Q: What does r2SCAN+rVV10 shifted to the HSE06 gap give for Rb2Nd2NpS6 (rubidium neodymium neptunium sulfide) in C2/m?
A: The index of refraction at 589 nm for light polarized perpendicular to the ab-plane is 2.04, the refractive index na at 589 nm is 2.23 and the refractive index along the b axis at 589 nm is 2.23.

Q: What does r2SCAN+rVV10 shifted to the HSE06 gap give for C12H28O4P2S4 in P-1?
A: The RI at 589 nm (49° from the c axis) is 1.64, the refractive index at 589 nm normal to the bc plane is 1.66 and the RI at 589 nm (41° from the c axis) is 1.89.

Q: What does r2SCAN+rVV10 shifted to the HSE06 gap give for CaH2Cl6 in C2/c?
A: The refractive index along the b axis at 589 nm is 1.59, the index of refraction at 589 nm for light polarized perpendicular to the ab-plane is 1.60 and the refractive index na at 589 nm is 1.79.

Q: What does r2SCAN+rVV10 shifted to the HSE06 gap give for In4SiS4 in Cc?
A: The refractive index along the b axis at 589 nm is 3.13, the RI at 589 nm (8° from the c axis) is 3.74 and the refractive index at 589 nm nearly parallel to a* is 3.88.

Task: estimate the r2SCAN+rVV10 shifted to the HSE06 gap result for Lu2Br3 (lutetium bromide) in C2/m.
Answer: refractive index at 589 nm in a direction 9° from the a axis 2.62, refractive index along the b axis at 589 nm 3.00 and n(589 nm) nearly ⊥ ab 3.54

Q: What does r2SCAN+rVV10 shifted to the HSE06 gap give for AgInTeS in I2_12_12_1?
A: The refractive index na at 589 nm is 3.06, the refractive index along the b axis at 589 nm is 3.09 and the refractive index at 589 nm for light polarized along c is 3.00.

Task: estimate the r2SCAN+rVV10 shifted to the HSE06 gap result for C3H6N2O2S in P2_1/c.
Answer: RI at 589 nm (65° from the c axis) 1.53, refractive index along the b axis at 589 nm 1.84 and refractive index at 589 nm in a direction 18° from the a axis 1.90

Q: What does r2SCAN shifted to the HSE06 gap give for Li2BaSrAsP in P3m1?
A: The ordinary refractive index at 589 nm is 3.16 and the refractive index at 589 nm for light polarized along c is 3.56.

Task: estimate the r2SCAN shifted to the HSE06 gap result for Sr2FeScAsO3 in P4/nmm.
Answer: ordinary refractive index at 589 nm 3.61 and refractive index at 589 nm for light polarized along c 2.53

Q: What does r2SCAN+rVV10 shifted to the HSE06 gap give for Rb2PoSe4 in C2/m?
A: The refractive index at 589 nm nearly parallel to a* is 3.17, the refractive index along the b axis at 589 nm is 3.31 and the RI at 589 nm (5° from the c axis) is 3.42.

Q: What does r2SCAN shifted to the HSE06 gap give for KPaTiO5 (potassium protactinium titanium oxide) in C2/c?
A: The refractive index at 589 nm in a direction 3° from the a axis is 1.88, the refractive index along the b axis at 589 nm is 1.93 and the n(589 nm) nearly ⊥ ab is 1.93.

Task: estimate the r2SCAN shifted to the HSE06 gap result for Li4RhHfO6 in C2.
Answer: RI at 589 nm (25° from the c axis) 1.63, refractive index at 589 nm in a direction 38° from the b axis 1.93 and refractive index at 589 nm in a direction 44° from the a axis 2.76

Q: What does r2SCAN+U shifted to the HSE06 gap give for Na2CrCl4 (sodium chromium chloride) in P2_1/c?
A: The RI at 589 nm (38° from the c axis) is 1.66, the refractive index along the b axis at 589 nm is 1.70 and the refractive index at 589 nm in a direction 41° from the a axis is 1.71.

Q: What does r2SCAN shifted to the HSE06 gap give for Ba3CuPu2O9 (barium copper plutonium oxide) in C2/m?
A: The refractive index at 589 nm nearly parallel to a* is 2.32, the refractive index along the b axis at 589 nm is 2.32 and the RI at 589 nm (6° from the c axis) is 2.36.

Q: What does r2SCAN+rVV10 shifted to the HSE06 gap give for HoPSeS3 in P-1?
A: The refractive index at 589 nm in a direction 42° from the b axis is 2.39, the RI at 589 nm (41° from the c axis) is 2.46 and the refractive index at 589 nm in a direction 19° from the a axis is 2.60.

Task: estimate the r2SCAN shifted to the HSE06 gap result for Li2BeGeS4 in I-4.
Answer: ordinary refractive index at 589 nm 2.26 and refractive index at 589 nm for light polarized along c 2.28

Task: estimate the r2SCAN+rVV10 shifted to the HSE06 gap result for Rb4PbBr6 (rubidium lead bromide) in R-3c.
Answer: ordinary refractive index at 589 nm 1.84 and refractive index at 589 nm for light polarized along c 1.85

Q: What does r2SCAN shifted to the HSE06 gap give for Ba3In2O6 (barium indium oxide) in I4/mmm?
A: The ordinary refractive index at 589 nm is 2.09 and the refractive index at 589 nm for light polarized along c is 2.04.

Task: estimate the r2SCAN shifted to the HSE06 gap result for KNaSeO3 in P-3m1.
Answer: ordinary refractive index at 589 nm 1.75 and refractive index at 589 nm for light polarized along c 1.62

Q: What does r2SCAN+rVV10 shifted to the HSE06 gap give for CuGaI3Cl in P1?
A: The RI at 589 nm (27° from the c axis) is 2.11, the refractive index at 589 nm in a direction 38° from the b axis is 2.21 and the refractive index at 589 nm in a direction 62° from the a axis is 2.24.

Q: What does r2SCAN+rVV10 shifted to the HSE06 gap give for KBaAs (potassium barium arsenide) in P6_3/mmc?
A: The ordinary refractive index at 589 nm is 3.46 and the refractive index at 589 nm for light polarized along c is 3.03.

Q: What does r2SCAN+rVV10 shifted to the HSE06 gap give for C12H14N2O6S in C2/c?
A: The refractive index at 589 nm in a direction 16° from the a axis is 1.53, the RI at 589 nm (36° from the c axis) is 1.80 and the refractive index along the b axis at 589 nm is 1.82.

Task: estimate the r2SCAN+U shifted to the HSE06 gap result for KCrW2O8 (potassium chromium tungsten oxide) in P-3m1.
Answer: ordinary refractive index at 589 nm 1.87 and refractive index at 589 nm for light polarized along c 1.88

Q: What does r2SCAN+rVV10 shifted to the HSE06 gap give for C30H32Cl2Cu2N6O2S2 in C2/m?
A: The refractive index at 589 nm nearly parallel to a* is 1.71, the refractive index along the b axis at 589 nm is 2.09 and the RI at 589 nm (3° from the c axis) is 2.31.